Formula	Symmetry	Functional	Lattice parameter a [Å]	Length of lattice vector c [Å]	Calculated density [g/cc]	Average nearest-neighbor distance ⟨dNN⟩ [Å]	Average interlayer spacing [Å]
Janus PtSSe	P3m1, #156	PBE+D3(BJ)	3.677	4.702	9.232	2.450	4.702